DFT results

crystal, system, functional, remark, isotropic ⁶⁹Ga hyperfine coupling a [MHz], axial ⁶⁹Ga hyperfine coupling b (A∥ = a + 2b) [MHz]
beta-Ga2O3, "fluorine–lithium defect pair (FO–LiGa), charge 0, spin 1/2, on the Ga site with 4 O at a mean 1.84 Å and the O site with 3 Ga at a mean 1.91 Å, about C1 symmetry, nucleus: Ga with 4 O at 1.83 to 1.86 Å, 3.33 Å from the atom with the most spin", HSE06, the isotropic part lacks core polarization, -14.3, 0.49
wurtzite GaN, "manganese–fluorine defect pair (Mn_Ga–F_i), charge 0, spin 3/2, about Cs symmetry, nucleus: Ga with 4 N at 1.93 to 1.94 Å, 3.26 Å from the atom with the most spin, mean of 2 alike", r²SCAN on HSE06 geometries, the isotropic part lacks core polarization; in a test radical the isotropic part was over 25% off the all-electron value, 27.1, 1.73
zinc-blende GaAs, "sulfur–vacancy defect pair (SAs–VGa), charge -1, spin 1/2, about Cs symmetry, nucleus: Ga with 4 As at 2.46 to 2.50 Å, 2.47 Å from the atom with the most spin, mean of 2 alike", DD-PBE0 on HSE06 geometries, the isotropic part lacks core polarization, 31.7, 9.73